Computed values

Calculations on V3Mo3Au2 [R32] with DFT-LDA yield a near-E_F spin polarization of -1.56 % and a maximum local spin moment of 0.445 μ_B.
With hybrid DFT (HSE06), we obtain for antiperovskite Co3MgC [Pm-3m] (remark: doubtful: the run may have ended in a false, metastable or unconverged electronic or spin state) a near-E_F spin polarization of -75.71 % and a maximum local spin moment of 1.901 μ_B.
Calculations on MgNiPtZn [F-43m] (on the lattice of MgIrPtZn) with rMS-RPBEl yield a near-E_F spin polarization of 12.78 % and a maximum local spin moment of 0.370 μ_B.
With DFT (r2SCAN), we obtain for Tl2VF6 [#225] (+0.8% uniaxial deformation along [111]) a near-E_F spin polarization of 100 % and a σ (uniaxial, tension positive) of 0.092 GPa.
With HSE12, we obtain for Hf3V3C5N [P4/mmm] (remark: doubtful) a near-E_F spin polarization of 41.94 %.
With DFT (PBEsol), we obtain for FeZnAl [#42] a near-E_F spin polarization of -43.76 % and a maximum local spin moment of 0.525 μ_B.
Calculations on MgFeF6 [#148] with SOGGA11 yield a near-E_F spin polarization of -99.99 % and a maximum local spin moment of 1.674 μ_B.
With rVV10, we obtain for ReTiMoS6 [#156] (remark: doubtful) a near-E_F spin polarization of 26.71 %.